DFT results

With PET-OMAD-S (machine-learned potential), we obtain for Cd₃HgSeTe₃ in R3m, no. 160 a volume per atom of 33 Å3/atom.